Simulation summary

wurtzite AlN, nearest-neighbor S(N)–S(N) pair, charge -1, spin 1/2, about Cs symmetry, nucleus: S with 4 Al at 2.21 to 2.37 Å, part of the defect, 3.35 Å from the atom with the most spin by DFT-HSE06 → e²Qq/h of ³³S 3.07 MHz, asymmetry of the EFG tensor 0.05, net unpaired spin inside the atomic Voronoi polyhedron 0.000 electrons
amorphous Al2O3 on amorphous InGaZn4O7, O atom (bonded to 1 C at 1.24 Å and 1 In at 2.28 Å with an angle of 128°; bonded to the added C; 1.5 Å into the amorphous InGaZn4O7 from the interface) at C on O's site with added H (charge +7; 2.8 Å into the amorphous InGaZn4O7 from the interface) in a stack by r²SCAN ΔSCF on HSE06 geometries (remark: atoms' shifts narrowly missed their lab check; one small model of the interface; includes a wider rearrangement of the stack; an unsure alignment; atoms move off their sites) → O 1s binding energy shift relative to the average inside the defect-free amorphous InGaZn4O7 2.76 eV
reaction Ir(MeCp)(cod)* → Ir(cyclo[C(CH2)CHCHCHCH])(cod)* + H* on Ir(111) precovered with 5.6 CO per nm², 1.61 nm² cell, cod: 1,5-cyclooctadiene by harmonic transition-state theory on rev-vdW-DF2 (remark: this method missed its lab check on clean surfaces' barriers; any barrier to entering the layer is left out; may be too fast, as any rise to the separated fragments isn't counted) → log10 of the reactive sticking coefficient at 300 °C, neglecting site blocking by the layer -1.7
the reaction Ru(acac)2(CO)2* → Ru(CH3C(O)CHC(CH2)O)(acac)(CO)2* + H* on Ru(0001) precovered with 12.6 Si per nm², 1.59 nm² cell, acac: acetylacetonate by harmonic transition-state theory on optB88-vdW//rev-vdW-DF2 (remark: the same calculation in rev-vdW-DF2 missed its lab check on clean surfaces' barriers; the layer has a lower arrangement that the search missed; the search may have missed a lower arrangement of the layer; DFT didn't follow the whole path; may be too fast, as any rise to the separated fragments isn't counted) → log10 of the reaction probability per gas-surface collision at 300 °C -5.1
β-Ga2O3 (C2/m), nearest-neighbor Fe(Ga)–S(O) pair, charge 0, spin 5/2, on the O site with 3 Ga at a mean 1.91 Å and the Ga site with 6 O at a mean 2.00 Å, about C1 symmetry, nucleus: O with 2 Ga at 1.83 to 1.93 Å and 1 Fe at 1.97 Å, 1.97 Å from the atom with the most spin by DD-PBE0 on HSE06 geometries → ¹⁷O hyperfine coupling (Axx + Ayy + Azz)/3 -15.1 MHz, ¹⁷O anisotropic HFCC A_aniso (A∥ = A_iso + 2A_aniso) -2.73 MHz, ¹⁷O quadrupole coupling constant 4.40 MHz, net unpaired spin inside the atomic Voronoi polyhedron 0.133 electrons
Ge(100)-(2×1) with every dimer capped by one OH and one H, the OH groups aligned on one side of the row, Zn atom (in C2H5Zn; bonded to C, and to 2 O of the surface) of reacted ZnEt2 (split into C2H6OZn (with OH from the slab, on O) and C2H5 (on Ge)), at a coverage of 0.78/nm² by r²SCAN ΔSCF on r²SCAN+rVV10 geometries (remark: not checked against measurements; other products may be lower) → ΔEB(Zn 2p3/2) relative to Zn bonded to 2 C in gas-phase DEZ -1.95 eV, initial-state part of the Zn 2p3/2 shift (relative to Zn bonded to 2 C in gaseous ZnEt2) -0.50 eV, final-state (screening) part of the Zn 2p3/2 shift (relative to Zn bonded to 2 C in gaseous ZnEt2) -1.45 eV
amorphous oxide with a metal composition of In:Ga:Zn = 1:2:1, O atom (bonded to 2 Ga and 2 Zn; 3.98 Å from the defect) at interstitial H (charge -1; as a hydroxyl; nearest metals Zn at 2.3 Å, Zn at 2.4 Å, Zn at 2.6 Å, Ga at 2.8 Å and Ga at 3.5 Å) by HSE06 on r²SCAN geometries (remark: such values missed their lab check; a learned potential made the glass; metals trap two of the electrons, and in HSE06 such forms are almost never as stable as charge +1; includes a lasting rearrangement of the glass) → ¹⁷O C_Q 5.10 MHz
BN in the cubic F-43m structure with 1.56% of the N atoms replaced by Ge (1.3×10²¹ cm⁻³), without spin-orbit coupling, r2SCAN cell size and shape kept as before doping, periodically spaced neutral dopants, local point group 3m by LAK on r²SCAN geometries (remark: not checked against measurements; another form is close in energy, and other methods may prefer it) → doping-induced shift of the lowest majority-spin CBM sublevel -0.094 eV, percentage spectral weight in the lowest-lying majority-spin level of the split conduction band bottom 32 %, majority-spin energy shift due to doping of the second-lowest-lying level of the split conduction band bottom 0.029 eV, percentage spectral weight of the second-lowest split CBM level, majority-spin channel 66 %